{"compound": "surface reaction CHCHC(ads) + O(ads) → CCHC(ads) + OH(ads) on Ru(0001)", "method": "optB88-vdW//rev-vdW-DF2", "remark": "not checked against measurements", "reaction energy (each species adsorbed separately) [eV]": 0.87}
{"compound": "dimer-reconstructed Si(100)-(2×1) surface with each dimer atom capped by one H", "system": "etch step (*Si)2(*SiH)SiH + Cl2(g) → (*Si)(*SiH)SiHCl + *SiCl (Cl2 breaking the Si-Si back bond), 1.18 nm² cell", "method": "RPBE//r2SCAN+rVV10", "remark": "not checked against measurements; other bonds change too", "reaction energy (from the separated reactants to the product) [eV]": -1.21}
{"compound": "surface reaction cyclo[CH2CH2CH2CH2CHCH](ads) → cyclo[CH2CH2CH2CHCHCH](ads) + H(ads) on Mo(110)", "method": "optB88-vdW//rev-vdW-DF2", "remark": "not checked against measurements", "reaction energy (each species adsorbed separately) [eV]": -0.49}
{"compound": "amorphous SiO2 with 4.1 OH per nm²", "system": "reaction O-[C4H12NSi]* + MoF6 → O-MoF5* + [C4H12NSi]F at a full inhibitor layer of bis(dimethylamino)dimethylsilane (bound by SiMe2(NMe2)2 + H* → SiC4H12N* + C2H7N; 2.1 per nm²), less one molecule per cell,, 1.45 nm² cell", "method": "r2SCAN+rVV10", "remark": "not checked against measurements; one patch of a glass that a learned potential made; the reference layer relaxed to a lower form; the slab has a lower form", "reaction energy (from the separated reactants to the adsorbed products) [eV]": -0.05, "reaction energy (from the separated reactants to the separated products) [eV]": -0.02}
{"compound": "surface reaction RhCl3(ads) + BH2(ads) → RhCl2(ads) + BH2Cl(ads) on Rh(111)", "method": "RPBE//rev-vdW-DF2", "remark": "this method puts whole depositions too far uphill", "reaction energy (each species adsorbed separately) [eV]": -0.01}
{"compound": "elementary step RhCl(CO)2* + AlCl2* → Rh(CO)2* + AlCl3* on Al/Rh-terminated RhAl(110)", "method": "optB88-vdW//rev-vdW-DF2", "remark": "this method puts whole depositions too far uphill", "reaction energy (each species adsorbed separately) [eV]": -0.61}
{"compound": "bare (110) face of tungsten", "system": "reaction Hf(MeCp)2Me(OMe) → Hf(MeCp)2(OMe)* + Me* (Hf(MeCp)2Me(OMe) = methoxo(methyl)bis(methylcyclopentadienyl)hafnium) at a full inhibitor layer of butanal (bound by butanal → C4H7O* + ½ H2; 4.0 per nm²), less one molecule per cell,, 1.48 nm² cell", "method": "optB88-vdW//r2SCAN+rVV10", "remark": "not checked against measurements; the inhibitors move aside, over an unknown barrier", "reaction energy (from the separated reactants to the adsorbed products) [eV]": 1.60}